r²SCAN+rVV10 run on α-cristobalite SiO2(101) with a single-silanol density of 4.9 nm⁻², band of the O-H stretch of OH bonded to Ta (3 modes per cell) at the reacting site before the step Ta-O-H* + HfCl4 → Ta-O-HfCl3* + HCl (earlier: TaCl5 binds at O-H and loses Cl as HCl, then H2O replaces the grafted group's Cl with OH, releasing HCl (four times)), supercell cross-section 1.6 nm² (remark: not checked against measurements) finished: per-cell infrared absorption intensity for light polarized normal to the surface = 86 km/mol
HSE06-D3(BJ)//r²SCAN+rVV10 run on amorphous Si3N4 surface terminated with 4.3 NH2 and 4.3 NH per nm², etch step (*N)2(*NH)SiF + HF(g) → (*N)(*NH)SiF2 + *NH (HF breaking the Si-N back bond (to *N)), Si site with initial bond lengths Si-F 1.61 Å and Si-N 1.70, 1.78, 1.82 Å, breaking the 1.78 Å bond, 1.16 nm² cell (remark: r2SCAN+rVV10 missed its lab check on barriers; a higher saddle may lie on the way; its edge-sharing tetrahedra may be unusually reactive; one patch of a glass that a learned potential made; one site of one small amorphous model; the surface is metastable, as it has a lower form) finished: saddle-point energy relative to the separated-reactant asymptote = 0.81 eV, ΔE‡_rev = 2.13 eV
DLPNO-CCSD(T)/CBS//B3LYP-D4 plus ωB97M-V/SMD solvation run on aqueous cleavage of the Si-P bond of SiF3-PH2 (a cluster model of phosphorus-doped silicon) by HF, 3 additional explicit water molecules, 1 M etchant, associative mechanism (remark: this method missed its lab check) finished: effective activation Gibbs energy at 25 °C (maximum rise above the lowest preceding minimum, reactants included) = 43.6 kJ mol⁻¹, log10 of the Eyring rate constant per bond (s⁻¹) at 25 °C and 1 M etchant = 5.2
r²SCAN run on amorphous indium gallium zinc oxide with an atomic ratio of In:Ga:Zn = 2:1:3, O atom (bonded to 2 In and 2 Zn; 3.32 Å from the defect) at an O vacancy (charge +2; the missing O was bonded to 2 In and 1 Zn; nearest metals Zn at 2.1 Å, In at 2.4 Å, In at 2.8 Å, Zn at 3.1 Å and Zn at 3.1 Å) (remark: such values missed their lab check; a learned potential made the glass; includes a lasting rearrangement of the glass) finished: C_Q (e²qQ/h) of ¹⁷O = 2.18 MHz, η (EFG) = 0.32
RPBE//rev-vdW-DF2 run on adsorbed Al(C2H5)I2 → adsorbed Al(C2H5)I + adsorbed I on θ-CuAl2(101) with Al/Cu termination (remark: this method puts whole depositions too far uphill) finished: surface reaction energy ΔE, each adsorbate in its own cell = -0.11 eV
DD-RSH-CAM + a hydrogenic model with r²SCAN's band mass run on luzonite Ga0.75Al0.25As, As-site C (CAs), alloy with an ordered atomic arrangement (remark: this method missed its lab check) finished: charge-state transition level (0/-) referenced to the VBM = 0.04 eV, charge-state transition level (0/-) under the CBM = 1.85 eV
GGA-PBEsol run on Y at the Σ9 (221)[1-10] symmetric tilt grain boundary in bcc Mo, one solute atom per 0.89 nm² (remark: only its sign in r2SCAN was checked against measurements) finished: Rice-Wang change in work of separation per solute atom, solute left in its as-cleaved position (negative if embrittling) = -0.48 eV
r²SCAN+rVV10 run on clean Pt(111), Mo atom (in C5MoO5; bonded to 4 C and O, and to 2 Pt of the surface) of reacted Mo(CO)6 (split into C5MoO5 (on Pt) and CO (on Pt)), coverage = 0.94/nm2 (remark: other products may be lower) finished: min. Mo-C bond distance = 1.99 Å, largest bonded Mo–C distance = 2.14 Å, molybdenum–oxygen bond length = 2.36 Å, shortest Mo(adsorbate)–Pt(surface) bond length = 2.62 Å, max. Mo-Pt bond length (adsorbate-substrate) = 2.63 Å, z coordinate relative to the highest non-hydrogen atom of the slab without adsorbate = 2.1 Å
r²SCAN run on alpha-GaN, Ag interstitial (Ag_i), charge +1, atom: Ag with 5 N at 2.06 to 2.55 Å and 5 Ga at 2.29 to 2.57 Å, part of the defect finished: net Bader charge on Ag in the ground state = 0.33 e
HSE run on 4H-SiC (P63mc), B on C's site next to Cl on C's site, 4H polytype, charge +1, spin 1/2, on the hexagonal site of C and the quasi-cubic site of C, about Cs symmetry finished: spin population summed over all B atoms = 0.00 electrons, spin population summed over all C atoms = 0.29 electrons, spin population summed over all Cl atoms = 0.02 electrons, spin population summed over all Si atoms = 0.69 electrons
GGA-PBEsol run on cubic CoAl (Pm-3m), Al randomly substituted for Co, 6.1 per 100 lattice sites, i.e. 12% of the Co sublattice, ferromagnetic initialization finished: density = 5.83 g cm⁻³, volume change relative to the perfect crystal with the same number of lattice sites (uncertainty at least 0.5 percentage points) = 4.1 %
optB88-vdW//rev-vdW-DF2 run on an adlayer of CoCp on Co/Si-terminated CoSi2(110), 1.62 nm² cell (remark: not checked against measurements) finished: E_form per adsorbate (mean, 4.3 nm⁻², reference states Co(s), CH4(g), H2(g)) = 5.20 eV
DD-PBE0 on HSE06 geometries run on HfZrO4 (Pc), F on O's site next to Sc on Hf's site, polar orthorhombic phase, Hf and Zr in alternate (001) planes, charge -1, spin 1/2, on the O site with 2 Hf and 1 Zr at a mean 2.11 Å, about C1 symmetry, nucleus: Zr with 7 O at 2.02 to 2.30 Å, 3.52 Å from the atom with the most spin (remark: hardly checked against measurements for such a metal; the orbital term is left out, and may be large; the isotropic part lacks core polarization) finished: ⁹¹Zr anisotropic hyperfine coupling constant b (A∥ = a + 2b) = 0.54 MHz
r²SCAN+rVV10 on rev-vdW-DF2 geometries run on clean rutile SnO2(110) slab, ordered monolayer of the carboxylic acid C7HF5O2 (R-COOH → RCOO* + H*, R = pentafluorophenyl, H* on a surface anion), molecules packed at 2.33 per nm², 1 to a cell (remark: this kind of calculation missed its lab check; sensitive to the slab's thickness; such changes were mostly too negative) finished: vacuum level shift ΔE_vac on coating, excluding band bending = -1.38 eV
r²SCAN on r²SCAN+rVV10 geometries run on amorphous MgSiO3, one Kr atom (remark: not checked against measurements; a learned potential made the glass; in some cells a lower path may be missing, or counted from a lower form of the glass, or one of the path's saddles is unconfirmed, so the barrier may be too low) finished: median activation energy of permeability for 5 model cells (peak of the lowest-barrier path across the glass, gas-phase reference) = 4.51 eV, 5-cell median of the bottleneck energy on the easiest diffusion path through the glass, relative to the most stable site = 3.77 eV
LDA on PBEsol geometries run on cubic Rh (Fm-3m), W randomly substituted for Rh, concentration of 5.8 per 100 host sites finished: density of states at the Fermi level = 1.1 states/(eV atom)
r²SCAN+rVV10 run on borophosphosilicate glass (Si28B6P4O75, B:P:Si = 3:2:14), reaction Si-O + CH3OH → Si-OCH3 + H-O of one molecule with one Si-O bond, TS structure for a 1.62 Å scissile bond chosen as representative, where the attacked silicon has 4 O ligands and the leaving oxygen binds 2 Si at 143° to the bond (remark: the glass is a bond-switching model) finished: imag. freq. (rest of host fixed) = 528 cm-1, interatomic distance from the attacked Si center to the leaving-group O = 1.91 Å, Si···O separation of the attacked centre and the guest molecule's O = 1.78 Å, internuclear distance r from the transferred H to the O of the attacking molecule = 1.32 Å, O···H distance (leaving atom to transferred atom) = 1.12 Å
DD-PBE0 on r²SCAN geometries run on interstitial Ge in amorphous Ta2O5, mean over the most stable site of each cell (remark: not checked against measurements; a learned potential made the glass; a charge between them is left out, as it didn't stay on the guest) finished: charge-state transition level (4+/2+) referenced to the VBM = 3.18 eV
G0W0@ωB97X-D3(BJ)//ωB97X-D3(BJ) run on gaseous SiH2ClI, name: chloroiodosilane finished: binding energy of occupied level 7, counted from the highest, with levels of like energy grouped = 18.1 eV
rev-vdW-DF2 run on Si(110) with adsorbed H covering the rest of the surface, band of the Si-H stretch of SiH bonded to Ge and two Si (one mode per cell) beside the reacting site before the step SiHCl3(g) → SiHCl2* + Cl* (at two bonded surface atoms (bare Ge and bare Ge)), supercell cross-section 1.3 nm² finished: harmonic frequency = 2049 cm-1
r²SCAN on HSE06 geometries run on cubic Y2O3 (Ia-3), Ca on Y's site next to Ge on Y's site, charge +1, spin 1/2, on the Y site with 6 O at a mean 2.28 Å and the Y site with 6 O at a mean 2.28 Å, about C1 symmetry, nucleus: Y with 6 O at 2.19 to 2.43 Å, 2.29 Å from the atom with the most spin finished: spin density integrated over the atom's Voronoi cell = -0.008 electrons
PBEsol on r²SCAN+rVV10 geometries run on freestanding HfO2 membrane with (001) faces and 6 cation layers, derived from the antipolar orthorhombic Pbca polymorph, indexed on a 10.0 × 5.2 × 5.0 Å cell, bare, doped with 2 N for O and 1 O vacancy per 52 Å² cell, dopants in the second cation layer (remark: the same calculation in r2SCAN+rVV10 missed its lab check; includes a move of the O vacancy to the surface; includes a rearrangement of a face with the dopants in the middle) finished: E_seg relative to the film center (negative favors segregation) = -0.563 eV per N
r²SCAN on PBEsol geometries run on amorphous Ir60Ta15N25, melt-quenched (remark: its elements have begun to separate, so it may depend on the cell's size; a learned potential made the glass) finished: approximate Ir share of the PDOS at EF = 87 %, approximate Ta share of the PDOS at EF = 8 %, approximate N share of the PDOS at EF = 5 %
HSE run on 2H-MoS2 (P6_3/mmc), Mo-site Cu (CuMo) (remark: a less sure level; less sure for a partly filled d or f shell; a charge may not be stable; this method missed its lab check) finished: charge-state transition level (-/2-) referenced to the VBM = 1.09 eV, charge-state transition level (-/2-) under the CBM = 0.26 eV